We ran r²SCAN shifted to the HSE06 gap + spin-orbit coupling on tetragonal LiFrPo in No. 129 and found that its refractive index at 589 nm (across c) is 2.66 and its refractive index at 589 nm (along c) is 2.70.
When hexagonal Pt6Ca2Si3 in No. 189 is calculated with DFT-r2SCAN, the calculated band gap with spin-orbit coupling is 0.00 eV.
We ran DFT-HSE06 on Rb2LiNpCl6 in Fm-3m and found that its calculated band gap is 3.71 eV.
When Au4Ge2Bi3 in P-1 is calculated with DFT-r2SCAN, the absorption of a small sphere in water (400 to 700 nm) is 9.9 μm²/μm³ and the absorption of a small sphere in water (700 to 1350 nm) is 2.8 μm²/μm³.